Task: estimate the phonons at Γ and the response to a field (r2SCAN+rVV10) result for defect chalcopyrite CdGa2Se4 (I-4).
Answer: static permittivity, as AMSET was given it 9.8 and polar phonon's effective energy 25 meV